DFT results

1. V_O with added N near the a-HfO$_2$/a-InGaZn$_4$O$_7$ interface, 0.2 Å into the amorphous HfO2 from interface 1: TASK (remark: one site in one model; shallow levels aren't counted; the passivant doesn't stay bonded at the defect; a nearby site is lower; a lower state of another sort isn't counted; includes a wider rearrangement of the stack; a more oxidized form may be more stable) thermodynamically stable charge state with E$_F$ at the valence band maximum of amorphous InGaZn$_4$O$_7$ 5 e
2. N on O's site near the interface of amorphous Al2O3 on amorphous InGaZn4O7, 0.3 Å into the amorphous Al2O3 from interface 1: DFT-HSE06 (remark: one site in one model; shallow levels aren't counted; includes a wider rearrangement of the stack; a more oxidized form may be more stable; a charge that is stable in HSE06 wasn't tried in r2SCAN) thermodynamically stable charge state with E$_F$ at the valence band maximum of amorphous InGaZn$_4$O$_7$ 5 e, equilibrium charge state at E$_F$ = E$_C$ in a-InGaZn$_4$O$_7$ -1 e